Computed values

compound & method & remark & valence band offset [eV] & conduction band offset [eV] \\
\hline
AlInAs2 on GaInAs2 (ε = +0.25%) with cation-first stacking & HSE06 with PBE spin-orbit shift and PBE potential alignment & positive if it keeps its carrier in the second material & 0.231 & 0.579 \\
AlInAs2 on AlGa3Sb4 at +0% strain, cation first & our DFT code (LDA) & positive if it keeps its carrier in the second material & 0.418 & -0.375 \\
AlGaP2 on GaP at +1.4% strain, anion first & our DFT code (LDA) & positive if it keeps its carrier in the second material & 0.281 & -0.154 \\
AlAs on GaAs at −0.4% strain, cation first & HSE06 with PBE spin-orbit shift and PBE potential alignment & positive if it keeps its carrier in the second material & 0.527 & 0.109 \\
AlGaP2/Si (anion-first stacking, ε_Si = +0%) & VASP (LAK) & positive if it keeps its carrier in the second material & 0.282 & 0.844 \\